First-principles data

compound; symmetry; system; functional; substitution energy [eV]
alpha-As2Te3; C2/m; Fe_As (6-fold site), 1 out of 12; r2SCAN+rVV10; 0.28
barium tantalum oxide (BaTa4O6); P4/mmm; Sr_Ba, 1 out of 4; r2SCAN; 0.23